Computed values

HSE06 on r2SCAN geometries gives a Zn atom (neighbours O at 1.93, 1.96 and 1.98 Å; H at 1.80 Å; nearest metal Zn at 2.71 Å; 1.8 Å from the defect) at an O vacancy holding one H (charge +1; as H on metal; the missing O was bonded to 1 In, 1 Ga and 2 Zn; nearest metals Zn at 2.1 Å, Ga at 2.1 Å, In at 2.1 Å, Zn at 2.3 Å and Zn at 3.3 Å) in amorphous InGaZnO₄ (remark: such values missed their lab check; a learned potential made the glass) a QCC C_Q for Zn-67 of 23.3 MHz and a quadrupolar asymmetry parameter ηQ of 0.34.